Computed values

r2SCAN meta-GGA run on ordered Sc₀.₁₂₅Al₀.₈₇₅N (Cm, monoclinic), W incorporated on the Al sublattice, ordered alloy, Wyckoff position 2a, coordinated by 4 N at an average distance of 1.91 Å finished: Bader charge of the W atom (defect charge +3) = 2.56 e, Bader charge of the W atom (defect charge +2) = 2.28 e, Bader charge of the W atom (defect charge +1) = 1.97 e, Bader charge of the W atom (defect charge -1) = 1.13 e, Bader charge of the W atom (defect charge -2) = 0.70 e
r2SCAN meta-GGA run on 3C-carborundum, W interstitial finished: Bader charge of the W atom (defect charge +4) = 1.01 e, Bader charge of the W atom (defect charge +3) = 0.68 e, Bader charge of the W atom (defect charge +1) = 0.25 e, Bader charge of the W atom (defect charge 0) = 0.03 e